Calculated properties

cyclo-CH2CH2CH2CH2CHCH_ads at the Pt(111) surface / rev-vdW-DF2 (remark: this method missed its lab check on binding energies) / ΔG_ads (harmonic approximation, 200 °C, 10 Pa): -0.19 eV / ΔG_ads (harmonic approximation, 300 °C, 10 Pa): 0.08 eV / ΔG_ads (harmonic approximation, 400 °C, 10 Pa): 0.34 eV
adsorbed AlH3 on Ni(111) / optB88-vdW//rev-vdW-DF2 (remark: the same calculation in rev-vdW-DF2 missed its lab check on binding energies) / ΔG_ads (harmonic approximation, 200 °C, 10 Pa): -1.14 eV / ΔG_ads (harmonic approximation, 300 °C, 10 Pa): -0.90 eV / ΔG_ads (harmonic approximation, 400 °C, 10 Pa): -0.66 eV
AlF2I adsorbed on the Al-terminated (110) surface of γ-TiAl / rev-vdW-DF2 (remark: this method missed its lab check on binding energies) / ΔG_ads (harmonic approximation, 200 °C, 10 Pa): -0.92 eV / ΔG_ads (harmonic approximation, 300 °C, 10 Pa): -0.64 eV / ΔG_ads (harmonic approximation, 400 °C, 10 Pa): -0.37 eV
adsorbed CH2CCHCCH on Mo(111) / RPBE//rev-vdW-DF2 (remark: the same calculation in rev-vdW-DF2 missed its lab check on binding energies) / ΔG_ads (harmonic approximation, 200 °C, 10 Pa): -2.19 eV / ΔG_ads (harmonic approximation, 300 °C, 10 Pa): -1.87 eV / ΔG_ads (harmonic approximation, 400 °C, 10 Pa): -1.54 eV
SiI4 adsorbed on Si-terminated C54-TiSi2(111) / optB88-vdW//rev-vdW-DF2 (remark: the same calculation in rev-vdW-DF2 missed its lab check on binding energies) / ΔG_ads (harmonic approximation, 200 °C, 10 Pa): 0.44 eV / ΔG_ads (harmonic approximation, 300 °C, 10 Pa): 0.70 eV / ΔG_ads (harmonic approximation, 400 °C, 10 Pa): 0.96 eV
adsorbed CH3CH2CH3 on Ru(10-11) / optB88-vdW//rev-vdW-DF2 (remark: the same calculation in rev-vdW-DF2 missed its lab check on binding energies) / ΔG_ads (harmonic approximation, 200 °C, 10 Pa): 0.55 eV / ΔG_ads (harmonic approximation, 300 °C, 10 Pa): 0.77 eV / ΔG_ads (harmonic approximation, 400 °C, 10 Pa): 0.99 eV
SiO adsorbed on the Al/Rh-terminated RhAl(110) surface / rev-vdW-DF2 (remark: this method missed its lab check on binding energies) / ΔG_ads (harmonic approximation, 200 °C, 10 Pa): -1.53 eV / ΔG_ads (harmonic approximation, 300 °C, 10 Pa): -1.28 eV / ΔG_ads (harmonic approximation, 400 °C, 10 Pa): -1.03 eV
MoOCl on the Mo/Si-terminated (110) surface of tetragonal MoSi2 / rev-vdW-DF2 (remark: this method missed its lab check on binding energies) / ΔG_ads (harmonic approximation, 200 °C, 10 Pa): -3.97 eV / ΔG_ads (harmonic approximation, 300 °C, 10 Pa): -3.67 eV / ΔG_ads (harmonic approximation, 400 °C, 10 Pa): -3.37 eV
adsorbed BHBr2 on W(110) / RPBE//rev-vdW-DF2 (remark: the same calculation in rev-vdW-DF2 missed its lab check on binding energies; some starts fell apart, so it may be short-lived) / ΔG_ads (harmonic approximation, 200 °C, 10 Pa): -0.49 eV / ΔG_ads (harmonic approximation, 300 °C, 10 Pa): -0.22 eV / ΔG_ads (harmonic approximation, 400 °C, 10 Pa): 0.04 eV
Al(C2H5)2(dmap) adsorbed on Al/Ni-terminated NiAl(110), dmap: 1-dimethylamino-2-propoxide / r2SCAN+rVV10//rev-vdW-DF2 (remark: the same calculation in rev-vdW-DF2 missed its lab check on binding energies) / ΔG_ads (harmonic approximation, 200 °C, 10 Pa): -0.36 eV / ΔG_ads (harmonic approximation, 300 °C, 10 Pa): -0.05 eV / ΔG_ads (harmonic approximation, 400 °C, 10 Pa): 0.25 eV
adsorbed BHF2 on Ir(211) / r2SCAN+rVV10//rev-vdW-DF2 (remark: the same calculation in rev-vdW-DF2 missed its lab check on binding energies; some starts fell apart, so it may be short-lived) / ΔG_ads (harmonic approximation, 200 °C, 10 Pa): 0.70 eV / ΔG_ads (harmonic approximation, 300 °C, 10 Pa): 0.90 eV / ΔG_ads (harmonic approximation, 400 °C, 10 Pa): 1.10 eV
IrAl(110) slab with Al/Ir termination carrying adsorbed Al(CH3CH(CH2)CH3)Cl2 / r2SCAN+rVV10//rev-vdW-DF2 (remark: the same calculation in rev-vdW-DF2 missed its lab check on binding energies) / ΔG_ads (harmonic approximation, 200 °C, 10 Pa): -0.98 eV / ΔG_ads (harmonic approximation, 300 °C, 10 Pa): -0.70 eV / ΔG_ads (harmonic approximation, 400 °C, 10 Pa): -0.41 eV
SiCl2I2 surface species on a CoSi2(111) slab with silicon termination / r2SCAN+rVV10//rev-vdW-DF2 (remark: the same calculation in rev-vdW-DF2 missed its lab check on binding energies) / ΔG_ads (harmonic approximation, 200 °C, 10 Pa): 0.76 eV / ΔG_ads (harmonic approximation, 300 °C, 10 Pa): 1.03 eV / ΔG_ads (harmonic approximation, 400 °C, 10 Pa): 1.29 eV
MoF4 surface species on a Mo3Si(110) slab with silicon termination / rev-vdW-DF2 (remark: this method missed its lab check on binding energies; a bond is so stretched that an adsorbate may be little more than its pieces) / ΔG_ads (harmonic approximation, 200 °C, 10 Pa): -1.90 eV / ΔG_ads (harmonic approximation, 300 °C, 10 Pa): -1.59 eV / ΔG_ads (harmonic approximation, 400 °C, 10 Pa): -1.29 eV
CH3 adsorbed on Ni-terminated δ-Ni2Si(100) (axes b < a < c) / r2SCAN+rVV10//rev-vdW-DF2 (remark: the same calculation in rev-vdW-DF2 missed its lab check on binding energies) / ΔG_ads (harmonic approximation, 200 °C, 10 Pa): -0.88 eV / ΔG_ads (harmonic approximation, 300 °C, 10 Pa): -0.64 eV / ΔG_ads (harmonic approximation, 400 °C, 10 Pa): -0.39 eV
CH4 adsorbed on Co(0001) / rev-vdW-DF2 (remark: this method missed its lab check on binding energies) / ΔG_ads (harmonic approximation, 200 °C, 10 Pa): 0.67 eV / ΔG_ads (harmonic approximation, 300 °C, 10 Pa): 0.82 eV / ΔG_ads (harmonic approximation, 400 °C, 10 Pa): 0.97 eV
H2O on the Ru/Si-terminated CsCl-type RuSi(110) surface / optB88-vdW//rev-vdW-DF2 (remark: the same calculation in rev-vdW-DF2 missed its lab check on binding energies) / ΔG_ads (harmonic approximation, 200 °C, 10 Pa): 0.62 eV / ΔG_ads (harmonic approximation, 300 °C, 10 Pa): 0.82 eV / ΔG_ads (harmonic approximation, 400 °C, 10 Pa): 1.02 eV
C2H4 adsorbed on Al/Sc-terminated Al3Sc(111) / r2SCAN+rVV10//rev-vdW-DF2 (remark: the same calculation in rev-vdW-DF2 missed its lab check on binding energies) / ΔG_ads (harmonic approximation, 200 °C, 10 Pa): 0.06 eV / ΔG_ads (harmonic approximation, 300 °C, 10 Pa): 0.32 eV / ΔG_ads (harmonic approximation, 400 °C, 10 Pa): 0.56 eV
SiCl2F2 surface species on a NiSi2(111) slab with silicon termination / optB88-vdW//rev-vdW-DF2 (remark: the same calculation in rev-vdW-DF2 missed its lab check on binding energies) / ΔG_ads (harmonic approximation, 200 °C, 10 Pa): 0.78 eV / ΔG_ads (harmonic approximation, 300 °C, 10 Pa): 1.02 eV / ΔG_ads (harmonic approximation, 400 °C, 10 Pa): 1.25 eV
Al(CH3CH(CH2)CH3)2(hfac) adsorbed on Al-terminated θ-CuAl2(001), hfac: hexafluoroacetylacetonate / r2SCAN+rVV10//rev-vdW-DF2 (remark: the same calculation in rev-vdW-DF2 missed its lab check on binding energies) / ΔG_ads (harmonic approximation, 200 °C, 10 Pa): -1.16 eV / ΔG_ads (harmonic approximation, 300 °C, 10 Pa): -0.82 eV / ΔG_ads (harmonic approximation, 400 °C, 10 Pa): -0.49 eV
AlCpCl2 adsorbed on Al/Co-terminated CoAl(110) / r2SCAN+rVV10//rev-vdW-DF2 (remark: the same calculation in rev-vdW-DF2 missed its lab check on binding energies; the slab's lower magnetic state isn't used) / ΔG_ads (harmonic approximation, 200 °C, 10 Pa): -2.19 eV / ΔG_ads (harmonic approximation, 300 °C, 10 Pa): -1.88 eV / ΔG_ads (harmonic approximation, 400 °C, 10 Pa): -1.58 eV
cyclo[CH(SiCl3)CHCHCHCH]* on Si-terminated PtSi(011) (lattice axes b < a < c) / RPBE//rev-vdW-DF2 (remark: the same calculation in rev-vdW-DF2 missed its lab check on binding energies) / ΔG_ads (harmonic approximation, 200 °C, 10 Pa): 0.58 eV / ΔG_ads (harmonic approximation, 300 °C, 10 Pa): 0.89 eV / ΔG_ads (harmonic approximation, 400 °C, 10 Pa): 1.20 eV
adsorbed C2H2 on Rh(211) / r2SCAN+rVV10//rev-vdW-DF2 (remark: the same calculation in rev-vdW-DF2 missed its lab check on binding energies; the slab's lower magnetic state isn't used) / ΔG_ads (harmonic approximation, 200 °C, 10 Pa): -2.24 eV / ΔG_ads (harmonic approximation, 300 °C, 10 Pa): -1.98 eV / ΔG_ads (harmonic approximation, 400 °C, 10 Pa): -1.73 eV
AlCpCl2 adsorbed on Al-terminated Al3Ta(110) / rev-vdW-DF2 (remark: this method missed its lab check on binding energies) / ΔG_ads (harmonic approximation, 200 °C, 10 Pa): -1.08 eV / ΔG_ads (harmonic approximation, 300 °C, 10 Pa): -0.80 eV / ΔG_ads (harmonic approximation, 400 °C, 10 Pa): -0.53 eV